Computed values

Within DFT (r2SCAN), the indium lead zirconium oxide In₂PbZrO₆ [R3] is found to have a formation energy of -2.2 eV/atom.
Within DFT (r2SCAN), TiNi5 [P63/mmc] is found to have a density of states within about 0.4 eV of the Fermi level of 1.208 states/eV per atom and an energy relative to the Cmmm structure of 111.0 meV/atom.
Ga₇InSe₅S₃ [P3m1] (under 1.5 GPa) was studied in HSE06+D3, where its change in volume equals -4.968 %.
Within mBEEF, PuNi5 [P6/mmm] (+1% biaxial strain in the (0001) plane) is found to have a magnetic moment of 1.0 μB/atom.
the Zr-Pt compound Zr₂Pt₇ [C2/m] was studied in DFT (r2SCAN), where its density of states within about 0.2 eV of the Fermi level equals 0.587 states/eV per atom.
Within SCAN+rVV10, BSe [P3̄m1] is found to have an onset of strong absorption (10 per μm) of 3.646 eV, a reflectance at 589 nm of 22.51 %, a refractive index at 589 nm of 2.805, an extinction coefficient at 589 nm of 0.000, a refractive index at 193 nm of 3.015 and an extinction coefficient at 193 nm of 2.175.
Within MACE-MPA-0 (machine-learned potential), the Np-Ga compound NpGa₂ [Fd3̄m] is found to have a shear modulus (Hill average) of 34.91 GPa, a Young's modulus (Hill average) of 93.01 GPa, an elastic constant C11 of 165.5 GPa, an elastic constant C12 of 55.73 GPa, an elastic constant C44 of 25.58 GPa and a Poisson's ratio (Hill average) of 0.332.
Within hybrid DFT (HSE06), the Mn-Pd-Al compound MnPd₂Al₄ [R3̄m] (AFM stacking of FM (101̄1) layers) (remark: doubtful: it includes the strain energy of another functional's geometry) is found to have an energy relative to the ferromagnetic start of 97.85 meV per Mn atom.
As₂Se₃ [C2/m] (-2% [010] uniaxial strain) was studied in rev-vdW-DF2, where its energy relative to the unstrained cell equals 2.677 meV/atom and its uniaxial stress, positive in tension equals -1.792 GPa.
Within DFT (r2SCAN), Hg₃MgSTe₃ [Pmm2] is found to have a formation energy of -0.5 eV/atom.
Within MACE-MPA-0 (machine-learned potential), Sr₅Te₄Se [C2/m] is found to have a formation energy of -1.8 eV/atom.
Within DFT (r2SCAN), the Mg-Ta-Ir compound MgTaIr₂ [Fm3̄m] is found to have a density of states within about 0.2 eV of the Fermi level of 0.888 states/eV per atom and a mean Fermi velocity of 3.290 10⁵ m/s.
the lead zinc sulfide PbZn₂S₃ [P3m1] was studied in AM05, where its theoretical smallest direct gap equals 1.381 eV.
Within MACE-MPA-0 (machine-learned potential), Co6PdNi5 [Immm] (remark: without LO-TO splitting) is found to have a highest zone-center phonon of 247 cm-1.
KBaI2Br [P4/mmm] (at 1.5 GPa) was studied in DFT (PBEsol), where its enthalpy relative to the Pmmm structure equals 45.75 meV/atom.
Zr₃S₂Te₄ [P3m1] was studied in vdW-DF-C09, where its density of states within about 0.2 eV of the Fermi level equals 0.211 states/eV per atom.
Within DFT (r2SCAN), the lanthanum bismuth selenide La₃BiSe₂ [P3̄m1] (+1.5% (0001) biaxial strain) is found to have a lattice constant a of 4.525 Å, a lattice constant c of 10.66 Å, a density of 6.884 g/cm³, a mean distance to the nearest neighbour of 3.134 Å, a shortest distance from Bi to its first shell of neighbours of 3.269 Å and a longest distance from Bi to its first shell of neighbours of 3.269 Å.
SiBr4 [I-43m] (at 0.5 GPa) was studied in HSE06+D3, where its theoretical band gap equals 5.4 eV.
the barium copper oxide Ba₂CuO₃ [Immm] (+2.4% strain along [010], no Poisson relaxation) was studied in DFT (r2SCAN), where its mean distance to the nearest neighbour equals 2.203 Å, its shortest distance from Cu to its first shell of neighbours equals 1.914 Å and its longest distance from Cu to its first shell of neighbours equals 2.107 Å.
the platinum copper fluoride PtCuF₄ [Immm] was studied in DFT (PBEsol), where its volume equals 13 Å³/atom.
the cadmium mercury zinc selenide CdHg₃Zn₄Se₈ [P3m1] was studied in Hartree-Fock, where its theoretical smallest direct gap equals 6.473 eV.
Within DFT-LDA, Ta5WCo4 [P4/mmm] is found to have a density of states within about 0.2 eV of the Fermi level of 1.089 states/eV per atom.
Within TASK, the mercury sulfide HgS [R3m] is found to have a hole mass (harmonic mean over directions) of 0.125 m_e.
V3In [Cmcm] (on the lattice of V3Al) was studied in HISS+SOC, where its density of states within about 0.2 eV of the Fermi level equals 0.289 states/eV per atom.
TiWMoCo [Imm2] was studied in DFT (PBEsol), where its volume equals 14 Å³/atom.
the rhodium nickel platinum germanide Rh₄Ni₃PtGe₄ [P4̄3m] (under 6 GPa) was studied in OFR2, where its density of states within about 0.4 eV of the Fermi level equals 0.443 states/eV per atom.
Within PET-OMat-S (machine-learned potential), Ga₄NAs₂Bi [R3m] is found to have a shear modulus (Hill average) of 17.23 GPa, a Young's modulus (Hill average) of 46.75 GPa, an elastic constant C11 of 73.08 GPa, an elastic constant C12 of 47.92 GPa, an elastic constant C13 of 36.23 GPa and an elastic constant C33 of 105.3 GPa.
Within DFT-LDA, C6H4Br2O2Se [Pc] (at 0.5 GPa) (remark: doubtful) is found to have an electron effective mass of 1.07 m_e.
Within DFT (PBEsol), WB4 [Immm] is found to have a density of states within about 0.2 eV of the Fermi level of 0.083 states/eV per atom.
Within DFT (r2SCAN), CrCdSi₄O₁₀ [P4/ncc] is found to have an electron effective mass of 0.54 m_e.
Within DFT (r2SCAN), Ag5Ni3 [P2/m] is found to have an elastic Debye temperature of 263.0 K.
Within r2SCAN+D3(BJ), the hafnium zirconium molybdenum sulfide HfZrMoS₆ [P3̄1c] is found to have a formation energy of -1.4 eV/atom.